DFT results

rutile SnO2, Zn_Sn, charge -1, spin 1/2, about Cs symmetry, nucleus: Sn with 6 O at 2.06 to 2.07 Å, 3.72 Å from the atom with the most spin by hybrid DFT (HSE06) (remark: the isotropic part lacks core polarization) -> smallest-magnitude principal value of the ¹¹⁹Sn hyperfine tensor 7.53 MHz, ¹¹⁹Sn HFC tensor principal value (second largest in magnitude) 8.73 MHz, largest-magnitude principal value of the ¹¹⁹Sn hyperfine tensor 9.09 MHz
monoclinic HfO2 [P2_1/c, #14], N_i–Sn_Hf, charge +2, spin 1/2, about C1 symmetry, nucleus: Sn with 6 O at 2.03 to 2.29 Å, part of the defect, 3.3 Å from the atom with the most spin by hybrid DFT (HSE06) (remark: the isotropic part lacks core polarization) -> smallest-magnitude principal value of the ¹¹⁹Sn hyperfine tensor -33.7 MHz, ¹¹⁹Sn HFC tensor principal value (second largest in magnitude) -34.8 MHz, largest-magnitude principal value of the ¹¹⁹Sn hyperfine tensor -48.9 MHz